r²SCAN predicts that L21 Cu₂HfAl has a shear modulus of 58.6 GPa, a Young's modulus of 155 GPa, a Poisson ratio of 0.33, a density of 9.45 g/cm³, a hydrostatic bulk modulus of 149 GPa and a universal anisotropy index of 0.78.
r²SCAN predicts that MgRhIrGe [F-43m] has a states at Fermi level with spin-orbit coupling of 0.37 per eV per atom.